First-principles data

| crystal | symmetry | theory | sizes of the largest moments within atomic spheres (Co) [μB] | sizes of the largest moments within atomic spheres (Ag) [μB] | sizes of the largest moments within atomic spheres (F) [μB] |
|---|---|---|---|---|---|
| Rb3Ag2CoF9 | C2/m, #12 | HSE06 | 3.18 | 0.29 | 0.19 |